Calculated properties

PET-OMat-S (machine-learned potential) gives cubic cesium niobium nitride CsNbN$_2$ [No. 227] an enthalpy of formation of -0.80 eV per atom. r2SCAN predicts that tetragonal yttrium rhodium phosphide Y$_2$Rh$_5$P$_2$ [No. 123] has an enthalpy of formation of -1.08 eV per atom. r2SCAN predicts that SrCu5Te6 [C2/m] has an enthalpy of formation of -0.27 eV per atom. RPA@r2SCAN gives trigonal Li$_2$Ta$_2$SeS$_3$ [No. 156] (remark: doubtful: it includes the strain energy of another functional's geometry) an enthalpy of formation of -1.43 eV per atom. r2SCAN gives orthorhombic Ge$_2$Si$_3$ [No. 74] an enthalpy of formation of 0.01 eV per atom. PBEsol predicts that In7As3Bi4 [R3m] has an enthalpy of formation of -0.01 eV per atom. r2SCAN predicts that Y2BiTe [Imma] has an enthalpy of formation of -1.37 eV per atom. HSE06 predicts that orthorhombic strontium zirconium lead oxide Sr$_2$ZrPbO$_6$ [No. 51] has an enthalpy of formation of -2.55 eV per atom. PBEsol predicts that orthorhombic hafnium vanadium nickel silicide HfVNi$_4$Si$_4$ [No. 65] has an enthalpy of formation of -0.62 eV per atom. LDA gives cubic Sr$_2$Ir intermetallic [No. 225] an enthalpy of formation of -0.09 eV per atom. RPA@PBEsol gives Fe3In [Fm-3m] (remark: doubtful: it includes the strain energy of another functional's geometry) an enthalpy of formation of 0.11 eV per atom. r2SCAN gives cubic AuCu$_7$ intermetallic [No. 225] an enthalpy of formation of 0.00 eV per atom. r2SCAN predicts that La2AgAuIn4 [Amm2] has an enthalpy of formation of -0.60 eV per atom. RPA@r2SCAN predicts that trigonal InSbSe$_2$Te [No. 156] has an enthalpy of formation of -0.39 eV per atom. SevenNet-0 (machine-learned potential) gives Au2Nb2SeS5 [Cm] an enthalpy of formation of -0.51 eV per atom. PBEsol predicts that orthorhombic niobium nickel silicide NbNiSi [No. 44] has an enthalpy of formation of -0.73 eV per atom. PBEsol gives cubic Y$_2$SbTe [No. 227] an enthalpy of formation of -1.33 eV per atom. rVV10 gives orthorhombic CuOF [No. 33] (remark: doubtful) an enthalpy of formation of -0.93 eV per atom. MS-PBEl gives MgYCu4 [F-43m] an enthalpy of formation of -0.25 eV per atom. r2SCAN gives monoclinic Lu$_6$P$_2$SbAs$_3$ [No. 8] an enthalpy of formation of -1.63 eV per atom. r2SCAN gives monoclinic hafnium tin platinum sulfide HfSnPt$_2$S$_8$ [No. 12] an enthalpy of formation of -0.76 eV per atom. PBEsol gives Ca2OS [Pmmn] an enthalpy of formation of -2.56 eV per atom. PBEsol predicts that monoclinic calcium lead telluride CaPb$_2$Te$_3$ [No. 12] has an enthalpy of formation of -0.78 eV per atom. HSE06 predicts that rhombohedral RuRh$_2$CoAl$_4$ intermetallic [No. 166] (remark: doubtful: it includes the strain energy of another functional's geometry) has an enthalpy of formation of -1.06 eV per atom. HSE06 predicts that orthorhombic barium calcium oxide Ba$_3$CaO$_4$ [No. 65] has an enthalpy of formation of -2.58 eV per atom. PET-OMat-S (machine-learned potential) gives tetragonal Li$_4$Cu$_3$ intermetallic [No. 139] an enthalpy of formation of -0.02 eV per atom. WC gives monoclinic yttrium gold arsenide YAu$_3$As$_2$ [No. 12] (remark: doubtful: it includes the strain energy of another functional's geometry) an enthalpy of formation of -0.34 eV per atom. r2SCAN+rVV10 predicts that rhombohedral scandium yttrium gallium nitride Sc$_2$Y$_2$GaN$_5$ [No. 166] has an enthalpy of formation of -1.69 eV per atom. PET-MAD-S 1.6 (machine-learned potential) predicts that orthorhombic In$_3$AlAs$_2$Sb$_2$ [No. 25] has an enthalpy of formation of -0.31 eV per atom. vdW-DF-cx gives cubic barium iron lead oxide Ba$_2$FePbO$_6$ [No. 225] (remark: not the ground state; doubtful: it includes the strain energy of another functional's geometry) an enthalpy of formation of -2.08 eV per atom. r2SCAN predicts that monoclinic Ca$_3$La$_3$As$_2$PS$_3$ [No. 8] has an enthalpy of formation of -2.07 eV per atom. AM05 gives orthorhombic TaRuCoNi intermetallic [No. 47] an enthalpy of formation of -0.27 eV per atom.